DFT results

When the (010) surface of monoclinic C1 N3 Nb2 V2 (space group Cm) (film thickness 4.6 Å) is calculated with revPBE, the workfunction is 3.5 eV.
When the (010) surface of orthorhombic Pd-Au-Sn compound PdAuSn8 (space group C222) (film thickness 11.6 Å) is calculated with PBEsol, the workfunction is 4.1 eV.
We ran optB88-vdW on the (111) surface of L12 Pt3Zn (space group Pm-3m) (film thickness 8.9 Å) and found that its workfunction is 5.3 eV.
When the (100) surface of ReCoB (space group Pnma) (5.6 Å film) is calculated with r²SCAN, the workfunction is 5.3 eV.
We ran PBE on the (110) surface of cubic vanadium platinum silicide (VPtSi) (space group F-43m) (film thickness 6.2 Å) (remark: doubtful) and found that its workfunction is 4.6 eV.
Measurements on Co (fcc, Fm-3m) find a work function of 5 eV. When the (111) surface of β-cobalt (film thickness 6.0 Å) is calculated with PBEsol, the workfunction is 5.2 eV.
When a sheet of TiSnS4 is calculated with LDA, the workfunction is 6.4 eV.
When the (100) surface of orthorhombic tantalum tungsten nitride (TaWN2) (space group Imm2) (film thickness 4.3 Å) is calculated with r²SCAN, the workfunction is 4.1 eV.